Calculated properties

InSnBi in F-43m; GGA-PBEsol (remark: without LO-TO splitting); ω_max(Γ) 101 cm^-1